Calculated properties

crystal; space group; case; theory; remark; result
ZnTe; F-43m; Ge substituting for Te, 1 in 16; r2SCAN+D3(BJ)-ATM; doubtful: the moment doesn't fit the electron count, so bands are partly filled on this k-mesh; "total spin magnetic moment of the cell 0.889 μB; maximum site-projected spin moment 0.175 μB"
cubic barium disilicide; -; Al_Si center, 1 out of 32; LDA; doubtful: the moment doesn't fit the electron count, so bands are partly filled on this k-mesh; "total spin magnetic moment of the cell 0.540 μB; maximum site-projected spin moment 0.093 μB"
strontium cobalt copper phosphide Sr2CoCuP2; P-6m2, no. 187; v_P (q = 0) center (next to 3 Cu), calculated in a cell of 24 atoms; r2SCAN+rVV10; doubtful; total spin magnetic moment of the cell 4.584 μB
hafnium niobium oxide HfNb3O6; R-3, no. 148; Y_Hf center, 1 out of 4; HSE06; doubtful; total spin magnetic moment of the cell 1 μB
CuFeSe2 (copper iron selenide); P-42m, no. 111; Pt_Cu center (6-fold site), 1 out of 8; r2SCAN+rVV10; doubtful; "total spin magnetic moment of the cell 0.003 μB; maximum site-projected spin moment 3.396 μB"
chalcopyrite silver aluminium sulfide; I-42d, no. 122; W_Ag center, 1 out of 8; optB86b-vdW; -; "total spin magnetic moment of the cell 4.925 μB; maximum site-projected spin moment 2.832 μB"
scrutinyite-type tin dioxide; -; Li_Sn center, 1 out of 16; r2SCAN; doubtful: the cell isn't fully relaxed; "total spin magnetic moment of the cell 3 μB; maximum site-projected spin moment 0.752 μB"
intermetallic Mn2CoAl; F-43m, no. 216; Li_Mn center (next to 4 Co and 4 Mn), 1 out of 16; r2SCAN+rVV10; -; "total spin magnetic moment of the cell 58 μB; maximum site-projected spin moment 3.538 μB"
scandium indium sulfide ScInS2; R-3m, no. 166; Pb_In center, 1 out of 7; HLE16; -; "total spin magnetic moment of the cell 1.001 μB; maximum site-projected spin moment 0.259 μB"
YZnSbO; P4/nmm; neutral Sb vacancy, 32-atom cell; PBEsol; doubtful; "total spin magnetic moment of the cell 0.313 μB; maximum site-projected spin moment 0.021 μB"
tantalum vanadium oxide TaVO5; Pnma, no. 62; Cd_V center, 1 out of 4; BLYP; -; "total spin magnetic moment of the cell 3 μB; maximum site-projected spin moment 1.033 μB"
α-copper gallium oxide; -; Te_Cu center, 14.3% Te substitution; mBJ; -; "total spin magnetic moment of the cell 1 μB; maximum site-projected spin moment 0.168 μB"
CuBS2; I-42d; Ni substituting for B, 1 in 10; r2SCAN+rVV10; -; "total spin magnetic moment of the cell 2.962 μB; maximum site-projected spin moment 1.254 μB"
kyanite (Al2SiO5); -; In_Si center (site 1 of 2), 1 out of 4; optB88-vdW; -; "total spin magnetic moment of the cell 1 μB; maximum site-projected spin moment 0.366 μB"
cuprite copper(I) oxide; -; P_Cu center, 1 out of 32; r2SCANh; -; "total spin magnetic moment of the cell 2 μB; maximum site-projected spin moment 0.439 μB"
magnesium zinc sulfide Mg3Zn4S7; Cm, no. 8; v_Zn (q = 0) center (site 3 of 4), calculated in a cell of 42 atoms; r2SCAN+rVV10; -; "total spin magnetic moment of the cell 2 μB; maximum site-projected spin moment 0.240 μB"
Co2AgAl; P-6m2; Pb substituting for Ag, 1 in 9; LDA; doubtful; total spin magnetic moment of the cell 5.46 μB
titanium bismuth selenide TiBiSe2; P-6m2, no. 187; Ti_Bi (q = 0) center, calculated in a cell of 36 atoms; r2SCAN; doubtful; total spin magnetic moment of the cell 8.98 μB
Fr2ZnF4; I4/mmm; S substituting for F (next to 1 Zn), 1 in 20; r2SCAN; -; "total spin magnetic moment of the cell 1 μB; maximum site-projected spin moment 0.579 μB"
rubidium selenide RbSe; P31m, no. 157; Bi_Se center (site 2 of 2), 1 out of 18; PBEsol+SOC; -; "total spin magnetic moment of the cell 1.022 μB; maximum site-projected spin moment 0.283 μB; magnitude of the largest atomic orbital magnetic moment 0.265 μB"
Hf5S8Se2; -; neutral Se vacancy in a sheet, 30-atom cell; r2SCAN; doubtful: the moment doesn't fit the electron count, so bands are partly filled on this k-mesh; "total spin magnetic moment of the cell 0.667 μB; maximum site-projected spin moment 0.197 μB"
VSe; Cmcm; Au substituting for V, 1 in 16; r2SCAN+D3(BJ); doubtful: the moment doesn't fit the electron count, so bands are partly filled on this k-mesh; "total spin magnetic moment of the cell 3.321 μB; maximum site-projected spin moment 2.539 μB"
CuBC4N4 (copper(I) tetracyanoborate); P-43m, no. 215; Al_N center, 1 out of 16; PBEsol+SOC; -; "total spin magnetic moment of the cell 2 μB; maximum site-projected spin moment 0.753 μB; magnitude of the largest atomic orbital magnetic moment 0.002 μB"
rutile GeO2; P42/mnm; Ta substituting for Ge, 1 in 8; r2SCAN; -; total spin magnetic moment of the cell 0.969 μB